Computed values

With SCAN, we obtain for Mn₂C (Pnnm) (+1.6% uniaxial strain along [010]) a density of states within about 0.2 eV of the Fermi energy of 0.457 states/eV per atom, an electron spin polarization in an energy window around EF of -17.87 % and a maximum local spin moment of 2.756 μ_B.
Calculations on GeSiC (I4̄m2) (-1.5% biaxial strain in the (001) plane) with GFN1-xTB (tight binding) yield a density of states within about 0.2 eV of the Fermi energy of 0.073 states/eV per atom, a strain energy per atom of 5.203 meV/atom and an avg. in-plane stress (+ = tension) of -3.529 GPa.
Calculations on Re₂MoSe₂Te₄ (P3m1) with HSE yield a density of states within about 0.2 eV of the Fermi energy of 0.295 states/eV per atom, an electron spin polarization in an energy window around EF of 79.65 % and a maximum local spin moment of 1.013 μ_B.
Calculations on WPt₄ (I4/m) (+2.4% biaxial strain in the (110) plane) with OFR2 yield a density of states within about 0.2 eV of the Fermi energy of 0.868 states/eV per atom.
With GGA-PBEsol, we obtain for CrB-type ScSi (Cmcm) (+3% biaxial strain in the (100) plane, other dimensions held) a density of states within about 0.2 eV of the Fermi energy of 0.578 states/eV per atom, a mean magnitude of the group velocity on the Fermi surface of 4.006 10⁵ m/s, a strain energy per atom of 24.93 meV/atom and an avg. in-plane stress (+ = tension) of 6.928 GPa.
Calculations on MoNi₃Cu₄ (P4̄m2) with DFT-LDA yield a density of states within about 0.2 eV of the Fermi energy of 1.148 states/eV per atom, a VRH shear modulus G of 60.20 GPa, a Young's modulus E in the Hill approximation of 165.8 GPa, a C11 of 275.5 GPa, a C12 of 185.2 GPa and a C13 of 209.2 GPa.
With rev-vdW-DF2, we obtain for MgHg₂ZnO₄ (Pmm2) (on the lattice of MgCd2ZnO4) a density of states within about 0.2 eV of the Fermi energy of 0.145 states/eV per atom.
Calculations on TiMoCo₃Pt₃ (P4̄m2) (-2.25% biaxial strain in the (001) plane) with GGA-PBEsol yield a density of states within about 0.2 eV of the Fermi energy of 0.941 states/eV per atom, an electron spin polarization in an energy window around EF of -40.16 %, a maximum local spin moment of 1.282 μ_B, a strain energy per atom of 17.52 meV/atom and an avg. in-plane stress (+ = tension) of -9.530 GPa.
Calculations on NbPt₅Zn₂ (I4/mmm) with DFT-LDA yield a density of states within about 0.2 eV of the Fermi energy of 0.416 states/eV per atom.
Calculations on Cd₂Hg₃S₃Se₂ (R3̄m) with mTASK yield a density of states within about 0.2 eV of the Fermi energy of 0.289 states/eV per atom.
Calculations on Ru₇Rh₂Ni (P3m1) (-3% biaxial strain in the (0001) plane) with HSE yield a density of states within about 0.2 eV of the Fermi energy of 0.663 states/eV per atom, a strain energy per atom of 54.80 meV/atom and an avg. in-plane stress (+ = tension) of -24.25 GPa.
Calculations on Ti₂Ta₅ (I4/mmm) with r²SCAN yield a density of states within about 0.2 eV of the Fermi energy of 1.588 states/eV per atom.
With r²SCAN, we obtain for CuHfF₆ (R3̄m) (on the lattice of MnHfF6) a density of states within about 0.2 eV of the Fermi energy of 0.932 states/eV per atom.
Calculations on Hf₂Ir₃Ni₃ (Pmmm) (+0.75% biaxial strain in the (010) plane) with MS-PBEl yield a density of states within about 0.2 eV of the Fermi energy of 0.814 states/eV per atom.
Calculations on Rb₂Ga₂PbSn (P4mm) with r²SCAN (remark: doubtful) yield a density of states within about 0.2 eV of the Fermi energy of 0.371 states/eV per atom.
Calculations on Ti₃Si (Pm3̄n) (on the lattice of V3Si) with rev-vdW-DF2 yield a density of states within about 0.2 eV of the Fermi energy of 1.120 states/eV per atom.